bond scission in Ta(NH3)Br3* to give TaBr3* and NH3* on the N-terminated ε-TaN(10-11) slab | harmonic transition-state theory on r2SCAN+rVV10//rev-vdW-DF2 (remark: the same calculation in rev-vdW-DF2 missed its lab check on barriers) | log10(kf/s⁻¹) at 200 °C 4.1 | log10(kf/s⁻¹) at 300 °C 5.9 | log10(kf/s⁻¹) at 400 °C 7.1 | log10 of the reverse rate coefficient in s⁻¹ per surface site at 300 °C, for unit coverages of the reacting species 1.7
Rh (space group Fm-3m), under a constant hydrostatic pressure of 4 GPa | DFT-PBEsol | unit-cell edge length a 3.764 angstrom [experiment: Rh (Fm-3m) at ambient pressure: a = 3.803 Å (296 K, X-ray diffraction)]